Simulation summary

KNa4PI2 [R-3m, rhombohedral] | r²SCAN | net spin moment 0.0 Bohr magnetons per atom
Be2B6O11 [P-1] | PBEsol | net spin moment 0.0 Bohr magnetons per atom
MgSi2Se5 [I-4m2, tetragonal] | r²SCAN+rVV10 | net spin moment 0.0 Bohr magnetons per atom
MnPdF6 [R-3] | r²SCAN+U | net spin moment 0.0 Bohr magnetons per atom
LuReN3 [Pnma] | r²SCAN | net spin moment 0.0 Bohr magnetons per atom
BaAu2SnS4 [Pban, orthorhombic] | r²SCAN | net spin moment 0.0 Bohr magnetons per atom
ordered In0.8Al0.2N [I-4, tetragonal] | r²SCAN | net spin moment 0.0 Bohr magnetons per atom
NiVO2 [R-3m, rhombohedral] | HSE06 | net spin moment 0.0 Bohr magnetons per atom
BaNdCuO2(BO3) [P4bm, tetragonal] | r²SCAN (remark: 4f moments left out) | net spin moment 0.0 Bohr magnetons per atom
VCo2Ir [P4/mmm, tetragonal] | r²SCAN | net spin moment 0.4 Bohr magnetons per atom
TiPd3Si3 [Immm, orthorhombic] | r²SCAN | net spin moment 0.0 Bohr magnetons per atom
Sr2Gd2Lu2NiTe5 [Cm, monoclinic] | r²SCAN (remark: the magnetic order is undecided) | net spin moment 0.0 Bohr magnetons per atom
Ta2ON2 [R-3m, rhombohedral] | r²SCAN (remark: the magnetic order is undecided) | net spin moment 0.0 Bohr magnetons per atom
CrTc2O2F7 [C2, monoclinic] | r²SCAN+U | net spin moment 0.0 Bohr magnetons per atom
Tm3ScS6 [Ia-3, cubic] | r²SCAN (remark: 4f moments left out) | net spin moment 0.0 Bohr magnetons per atom
B2CO [P-4m2, tetragonal] | r²SCAN | net spin moment 0.0 Bohr magnetons per atom